Calculated properties

PBEsol on HSE06 geometries predicts that an O vacancy (charge +2; 5.4 Å into the amorphous SiO2 from the interface; nearest its centre are Si at 2.0 Å, O at 2.0 Å and O at 2.4 Å) in a stack of SiO₂ on (11̄00) 4H-SiC (remark: atoms' shifts narrowly missed their lab check; one small model of the interface) has a defect-induced Si 2p BE shift in the initial-state approximation (one atom, 2.0 Å from the defect center) of 2.65 eV, a defect-induced O 1s BE shift in the initial-state approximation (one atom, 2.0 Å from the defect center) of 2.71 eV, a defect-induced O 1s BE shift in the initial-state approximation (one atom, 2.4 Å from the defect center) of 2.00 eV, a defect-induced Si 2p BE shift in the initial-state approximation (one atom, 2.6 Å from the defect center) of 2.31 eV, an initial-state O 1s core-level shift (CLS) in binding energy due to the defect for a single atom at 2.7 Å from its centre (3rd highest in value of 3 inequivalent sites there) of 1.26 eV and a defect-induced O 1s XPS binding energy shift in the initial-state approximation for an atom located 2.7 Å from the center of the defect, ranked 2nd of the 3 types there in descending order of value of 1.93 eV.